First-principles data

At the r2SCAN+rVV10 level, the magnesium molybdenum selenide Mg2MoSe3 in P-1 shows a density of 5.06 g/cm³, an energy above competing phases of 109 meV/atom and a cohesive energy of 4.02 eV/atom.
According to DFT (r2SCAN), barium manganite in P-6m2 has a density of 6.18 g/cm³, an energy above competing phases of 5 meV/atom and a cohesive energy of 5.37 eV/atom. Experimentally, BaMnO3 (β, hexagonal, P63/mmc) has a density of 6.11 g/cm³ (X-ray density).
At the DFT (r2SCAN) level, HfTi2O6 in Fddd shows a density of 5.57 g/cm³, an energy above competing phases of 36 meV/atom and a cohesive energy of 7.09 eV/atom.
According to r2SCAN+U, the yttrium nickel niobium oxide YNiNbO5 in P-1 has a density of 5.69 g/cm³ and an energy above competing phases of 57 meV/atom.
At the DFT (r2SCAN) level, scandium monoboride in P-6m2 shows a density of 3.42 g/cm³, an energy above competing phases of 10 meV/atom, a cohesive energy of 5.78 eV/atom and a states at Fermi level of 0.42 per eV per atom.
At the r2SCAN+rVV10 level, Tm2GeTe4 in Pnma shows a density of 6.85 g/cm³ and an energy above competing phases of 99 meV/atom.
According to DFT (r2SCAN), SrGeO2 in Pnma has a density of 4.49 g/cm³, an energy above competing phases of 120 meV/atom and a cohesive energy of 5.12 eV/atom.
At the r2SCAN+rVV10 level, the cobalt aluminum telluride Co5Al2Te3 in P-3m1 shows a density of 7.34 g/cm³, an energy above competing phases of 49 meV/atom and a states at Fermi level of 0.52 per eV per atom.
According to r2SCAN+rVV10, zirconium(IV) carbonate in Fdd2 has a density of 3.39 g/cm³, an energy above competing phases of 3 meV/atom and a cohesive energy of 6.46 eV/atom.
At the DFT (r2SCAN) level, Ag3ScGeO5 in R-3m shows a density of 6.62 g/cm³, an energy above competing phases of 185 meV/atom and a cohesive energy of 4.48 eV/atom.
At the DFT (r2SCAN) level, ZrN in P63/mmc shows a density of 7.23 g/cm³, a cohesive energy of 7.19 eV/atom and a states at Fermi level of 0.10 per eV per atom. In experiments on ZrN (Fm-3m), the density is 7.18 g/cm³. In experiments on ZrN (NaCl type, Fm-3m), the cohesive energy is 7.48 eV per atom.
According to DFT (r2SCAN), the nickel molybdenum nitride NiMoN2 in Amm2 has a density of 7.95 g/cm³, an energy above competing phases of 69 meV/atom, a cohesive energy of 5.23 eV/atom and a states at Fermi level of 0.30 per eV per atom.
At the r2SCAN+U level, the manganese scandium titanium oxide MnScTiO5 in Pnma shows a density of 3.89 g/cm³ and an energy above competing phases of 56 meV/atom.
According to r2SCAN+rVV10, RhSiSb in C2/m has a density of 7.35 g/cm³, an energy above competing phases of 113 meV/atom, a cohesive energy of 4.94 eV/atom and a states at Fermi level of 0.38 per eV per atom.
According to r2SCAN+rVV10, the bismuth tungsten oxide Bi2WO7 in Cm has a density of 8.61 g/cm³, an energy above competing phases of 52 meV/atom and a cohesive energy of 5.01 eV/atom.
At the DFT (r2SCAN) level, the strontium niobium oxide Sr4Nb3O10 in I4/mmm shows a density of 5.61 g/cm³, a cohesive energy of 6.30 eV/atom and a states at Fermi level of 0.244 per eV per atom.